Simulation summary

When an ordered monolayer of the carboxylic acid C13H10O2 (R-COOH → RCOO* + ½ H2, R = biphenyl-4-yl) on bare Al(111) substrate (4.84 molecules/nm², 2 per cell) is calculated with optB88-vdW on rev-vdW-DF2 geometries (remark: not checked against measurements; a thicker slab binds a little more weakly), the ΔE_rxn per molecule (vs uncoated surface + gas, negative if favourable) is -2.90 eV.